Computed values

Co2AgTi (P-6m2) / EAM (force field) (remark: without LO-TO splitting) / top zone-centre optical mode: 302 cm^-1
LaCuOSe (P4/nmm) / PBE / computed bandgap: 1.50 eV; vs expt.: band gap = 2.82 eV (tetragonal, direct)
hexagonal MoZrN2 (P-6m2, No. 187) / PBEsol / density of states within about 0.2 eV of the Fermi energy: 0.563 states/eV per atom
orthorhombic SnGe2SiO8 (Cmm2, No. 35) / rigid-ion Morse (force field) / compression modulus: 270 GPa
monoclinic Hf3Si3N8 (C2, No. 5), at 5 GPa / HSE06@PBE / computed minimum vertical band gap: 3.030 eV
tetragonal HgSnSTe (P4/mmm, No. 123) / PBEsol / cell volume per atom: 25.7 Å³ per atom
MgHfSi (P63/mmc) / PET-MAD-S 1.6 (machine-learned potential) / compression modulus: 104 GPa
Pb2ZrTiO6 (P4mm) / GW (G0W0 from PBE) / computed minimum vertical band gap: 3.559 eV
orthorhombic CaPbTi2O6 (Imm2, No. 44) / PBEsol / orientationally averaged effective hole mass (harmonic average): 1.376 m_e
monoclinic BaSrTi2O6 (BST 50/50) (Pm, No. 6), at 6 GPa / BLYP / effective mass of electrons: 0.73 m_e
orthorhombic MoFePt2 (Pmmm, No. 47) / WC / total magnetic moment per atom: 0.00 Bohr magnetons per atom
monoclinic Y2TaNbO8 (C2, No. 5), -2.4% biaxial strain in the (010) plane / SevenNet-l3i5 (machine-learned potential) / cell volume per atom: 12.4 Å³ per atom
hexagonal WSSe (P-6m2, No. 187), -1% biaxial strain in the (0001) plane / SCAN (remark: doubtful) / orientationally averaged effective hole mass (harmonic average): 0.736 m_e
tetragonal Sr3Ru2O7 (SRO327) (I4/mmm, No. 139), -4.5% uniaxial strain along [110] / PBEsol / computed bandgap: 0.00 eV
ScBi2FeO6 (R3) / PBEsol (remark: not the ground state; doubtful) / effective mass of electrons: 3.38 m_e
monoclinic ordered GeS0.125Se0.875 (Cm, No. 8) / rev-vdW-DF2 / orientationally averaged effective hole mass (harmonic average): 0.378 m_e